DFT results

Compound	Space group	System	Functional	Result
(31-1)-oriented C6H12CaMnO12 surface	#15	top layer H (out of CH4O), then H, HO (out of HO2), a half-occupied layer of H2O2, O (out of HO2), CH3O (out of CH4O) and O	r2SCAN+U+rVV10	moment within spheres of topmost atoms (Mn) 4.25 μB
(103)-oriented V2Pd3 surface	#139	top layer Pd, then V, Pd and V	DFT (r2SCAN)	moment within spheres of topmost atoms (V) 1.98 μB
(100)-oriented PuRuB2 surface	#62	top layer Ru, then 2 B	DFT (r2SCAN)	moment within spheres of topmost atoms (Pu) 4.74 μB
(001)-oriented double perovskite Ca2CoWO6 surface	-	top layer a half-occupied layer of Ca2O2, then 2 O	r2SCAN+U	moment within spheres of topmost atoms (Co) 2.52 μB
La4Cu3MoO12	P21/m	(001) surface, ending in O over La2MoO5	DFT (r2SCAN)	moment within spheres of topmost atoms (Cu) 0.51 μB
(101)-oriented Fe5Al2Si surface	#139	top layer a half-occupied layer of Fe, then Fe and Al	DFT (r2SCAN)	moment within spheres of topmost atoms (Fe) 2.95 μB
(10-1)-oriented CuSnF6 surface	#2	top layer a half-occupied layer of F, then 2 F, CuSn, 2 F and 2 F	DFT (r2SCAN)	moment within spheres of topmost atoms (Cu) 0.79 μB
(001)-oriented Sr2Ag(AsO4)2 surface	#12	top layer O, then O and Sr	DFT (r2SCAN)	moment within spheres of topmost atoms (Ag) 0.45 μB
(121)-oriented C4H14MnN8O6 surface	#2	top layer O, then H	r2SCAN+rVV10	moment within spheres of topmost atoms (Mn) 4.09 μB
YCoSn	Pnma	(100) surface, ending in Y over Co	DFT (r2SCAN)	moment within spheres of topmost atoms (Co) 1.63 μB
(10-11)-oriented MnNi4Ga3 surface	#166	top layer a half-occupied layer of Ga, then Ni, Ga, Ni and Mn	DFT (r2SCAN)	moment within spheres of topmost atoms (Ni) 0.52 μB; moment within spheres of topmost atoms (Mn) 3.67 μB
Mg2VO3	P-3m1	(10-12) surface, ending in Mg2VO3 over Mg2VO3	r2SCAN+U	moment within spheres of topmost atoms (V) 2.20 μB
PbYb2S4	Pnma	(110) surface, ending in half a plane of S over YbS, YbS, Pb2S2, YbS, YbS and 2 S	r2SCAN+rVV10	moment within spheres of topmost atoms (Yb) 0.33 μB
(001)-oriented EuSn surface	#63	top layer a half-occupied layer of EuSn, then EuSn	DFT (r2SCAN)	moment within spheres of topmost atoms (Eu) 6.92 μB
(110)-oriented VRh surface	#65	top layer Rh, then V	DFT (r2SCAN)	moment within spheres of topmost atoms (V) 1.45 μB
BaNi2(PO4)2	R-3	(01-15) surface, ending in O over O	r2SCAN+U	moment within spheres of topmost atoms (Ni) 1.63 μB